{"formula": "Ba2Mo2CO5", "sg": "P4/mmm", "xc": "r2SCAN meta-GGA", "density [g/cm³]": 6.911, "mean distance to the nearest neighbour [Å]": 2.181, "lattice constant a [Å]": 4.032, "lattice constant c [Å]": 8.256, "mean distance from the C site to its 2 nearest neighbours [Å]": 1.950}
{"formula": "cubic perovskite CsCdF3", "xc": "GW (G0W0 from r²SCAN)", "calculated band gap [eV]": 6.4}
{"formula": "Ti4AuC2As", "sg": "P-6m2", "xc": "SOGGA11", "energy of formation [eV/atom]": -1.0}
{"formula": "tetragonal HfZrPt2AlBi", "sg": "I-4, no. 82", "case": "-1% uniaxial deformation along [001]", "xc": "r2SCAN meta-GGA", "mean electron mass [m_e]": 0.69}